First-principles data

cubic BN (space group #216), cobalt dopant on a boron site, charge 0, spin 1, about Cs symmetry, nucleus: B with 4 N at 1.53 to 1.58 Å, 2.6 Å from the atom with the most spin, mean of 2 alike
functional: PBEsol on HSE06 geometries
isotropic ¹¹B hyperfine coupling a: 1.44 MHz
axial ¹¹B hyperfine coupling b (A∥ = a + 2b): 1.18 MHz
net spin on the atom (in its Voronoi cell): 0.008 electrons